First-principles data

reaction MoO2F2(g) + 2 H2(g) + 2/3 NH3(g) → Mo(s) + 1/3 N2(g) + 2 H2O(g) + 2 HF(g)
functional: r²SCAN+rVV10//rev-vdW-DF2
remark: this method missed its lab check, putting depositions too far uphill
electronic reaction energy: 0.90 eV
reaction free energy with each gas at 1 bar (200 °C): 0.66 eV
reaction free energy with each gas at 1 bar (300 °C): 0.55 eV
reaction free energy with each gas at 1 bar (400 °C): 0.45 eV

reaction NiCp2(g) + 4 SiH2I2(g) → NiSi2(s) + 2 CpH(g) + 2 SiI4(g) + 3 H2(g)
functional: r²SCAN+rVV10//rev-vdW-DF2
remark: this method missed its lab check, putting depositions too far uphill
electronic reaction energy: -1.87 eV
reaction free energy with each gas at 1 bar (200 °C): -2.56 eV
reaction free energy with each gas at 1 bar (300 °C): -2.71 eV
reaction free energy with each gas at 1 bar (400 °C): -2.86 eV

reaction 3 [AlH(CH3)2]2(g) + 1/2 [ScBr3]2(g) → Al3Sc(s) + 3 Al(CH3)2Br(g) + 6 CH4(g)
functional: r²SCAN+rVV10//rev-vdW-DF2
remark: this method missed its lab check, putting depositions too far uphill
electronic reaction energy: -2.15 eV
reaction free energy with each gas at 1 bar (200 °C): -4.93 eV
reaction free energy with each gas at 1 bar (300 °C): -5.56 eV
reaction free energy with each gas at 1 bar (400 °C): -6.17 eV

reaction Ir(EtCp)(cod)(g) + 15/2 N2H4(g) → Ir(s) + 15 HCN(g) + 18 H2(g), cod: 1,5-cyclooctadiene
functional: optB88-vdW//rev-vdW-DF2
remark: this method missed its lab check, putting depositions too far uphill
electronic reaction energy: 16.96 eV
reaction free energy with each gas at 1 bar (200 °C): -4.66 eV
reaction free energy with each gas at 1 bar (300 °C): -8.14 eV
reaction free energy with each gas at 1 bar (400 °C): -11.67 eV